We ran HSE03 on the (10-10) surface of kotulskite (PdTe) (space group P63/mmc) (14.4 Å film) and found that its electronic density of states near the Fermi level (within about 0.2 eV) is 0.370 states/eV per atom.
When Mn4Pt4Ni5 (space group I4/m) is calculated with DFT-r2SCAN (remark: not the ground state), the V/N is 13.2 Å³ per atom.
We ran HSE12s on Ni3ZnC (space group Pm-3m) and found that its electronic density of states near the Fermi level (within about 0.4 eV) is 0.509 states/eV per atom.
We ran DFT-PBEsol on CdHg2SSe2 (space group Cmc2_1) and found that its formation energy is -0.33 eV per atom.